DFT results

α-cristobalite SiO2(101) with a single-silanol surface concentration of 4.9 × 10¹⁴ cm⁻², reaction O-Si(SiCl3)(OH)2* + H2O → O-Si(OH)3* + SiHCl3 (co-reactant's ligand exchange; following O-H* + Si2Cl6 → O-Si(SiCl3)Cl2* + HCl and then O-Si(SiCl3)Cl2* + H2O → O-Si(SiCl3)Cl(OH)* + HCl and then O-Si(SiCl3)Cl(OH)* + H2O → O-Si(SiCl3)(OH)2* + HCl; the grafted Si is bonded to one O of the surface; SiCl3 = trichlorosilyl), calculated in a cell of 1.63 square nanometers; transition-state theory on RPBE//r2SCAN+rVV10 (remark: r2SCAN+rVV10 missed its lab check on barriers; a higher saddle may lie on the way); log10 of the rate of crossing the barrier in s⁻¹ (from the gas at 1 Torr, per free site, 100 °C): -15.0; log10 of the rate of crossing the barrier in s⁻¹ (from the gas at 1 Torr, per free site, 200 °C): -11.6; log10 of the rate of crossing the barrier in s⁻¹ (from the gas at 1 Torr, per free site, 300 °C): -9.4; log10 of the rate of crossing the barrier in s⁻¹ (from the gas at 1 Torr, per free site, 400 °C): -7.8; log10 of the rate constant of crossing the barrier in s⁻¹ (from the adsorbed state, 100 °C): -9.7; log10 of the rate constant of crossing the barrier in s⁻¹ (from the adsorbed state, 200 °C): -5.2
Ge(111) with a monolayer of H (one on each outermost Ge atom), etch step (*Ge)3Ge(OCH3) + H2O(g) → (*Ge)2Ge(OCH3)(OH) + *GeH (H2O breaking the Ge-Ge back bond), computational cell spanning 1.25 nm² in the surface plane; transition-state theory on HSE06-D3(BJ)//r2SCAN+rVV10 (remark: r2SCAN+rVV10 missed its lab check on barriers); log10 of the rate of crossing the barrier in s⁻¹ (from the gas at 1 Torr, per free site, 25 °C): -29.0; log10 of the rate of crossing the barrier in s⁻¹ (from the gas at 1 Torr, per free site, 250 °C): -15.5; log10 of the rate of crossing the barrier in s⁻¹ (from the gas at 1 Torr, per free site, 600 °C): -8.1; log10 of the rate constant of crossing the barrier in s⁻¹ (from the adsorbed state, 25 °C): -24.7; log10 of the rate constant of crossing the barrier in s⁻¹ (from the adsorbed state, 250 °C): -9.3; log10 of the rate constant of crossing the barrier in s⁻¹ (from the adsorbed state, 600 °C): -1.1
β-Si3N4(0001) with NH2 at 6.0 × 10¹⁴ cm⁻² and NH at 6.0 × 10¹⁴ cm⁻², reaction Si-N-H* + WF6 → Si-N-WF5* + HF (next cycle's ligand exchange; following N-H* + SiCl4 → N-SiCl3* + HCl and then N-SiCl3* + NH3 → N-SiCl2(NH2)* + HCl and then N-SiCl2(NH2)* + NH3 → N-SiCl(NH2)2* + HCl and then N-SiCl(NH2)2* + NH3 → N-Si(NH2)3* + HCl; the grafted Si is bonded to one NH of the surface), calculated in a cell of 1.50 square nanometers; transition-state theory on rev-vdW-DF2//r2SCAN+rVV10 (remark: r2SCAN+rVV10 missed its lab check on barriers); log10 of the rate of crossing the barrier in s⁻¹ (from the gas at 1 Torr, per free site, 100 °C): -1.8; log10 of the rate of crossing the barrier in s⁻¹ (from the gas at 1 Torr, per free site, 200 °C): -1.5; log10 of the rate of crossing the barrier in s⁻¹ (from the gas at 1 Torr, per free site, 300 °C): -1.4; log10 of the rate of crossing the barrier in s⁻¹ (from the gas at 1 Torr, per free site, 400 °C): -1.2; log10 of the rate constant of crossing the barrier in s⁻¹ (from the adsorbed state, 100 °C): 1.2; log10 of the rate constant of crossing the barrier in s⁻¹ (from the adsorbed state, 200 °C): 3.7